DFT results

We ran r²SCAN on KGeO(PO4) in Pna21 and found that its r2SCAN high-frequency relative permittivity is 2.80.

When CaTaO₂N in No. 19 is calculated with r²SCAN, the r2SCAN high-frequency relative permittivity is 6.23.